First-principles data

DFT (PBE) gives Cs4TlMnS4 in I222, No. 23 a total magnetic moment per atom of 0.40 μB per atom. DFT (r2SCAN) gives Pd2CuCd in Fm-3m, No. 225 a total magnetic moment per atom of 0.00 μB per atom. DFT (r2SCAN) gives lithium orthoborate (Li3BO3) in R3m, No. 160 a total magnetic moment per atom of 0.00 μB per atom. r²SCAN+rVV10 gives B6As in R-3m a total magnetic moment per atom of 0.00 μB per atom. DFT (r2SCAN) gives MgWMoO7 in R3m, No. 160 a total magnetic moment per atom of 0.00 μB per atom. DFT (r2SCAN) predicts that Cd2Mn3O8 in R-3m, No. 166 (remark: the magnetic order is undecided) has a total magnetic moment per atom of 0.00 μB per atom. DFT (r2SCAN) predicts that LaPaO4 in R-3m has a total magnetic moment per atom of 0.00 μB per atom. DFT (PBE) gives YHTe in P-6m2 a total magnetic moment per atom of 0.00 μB per atom.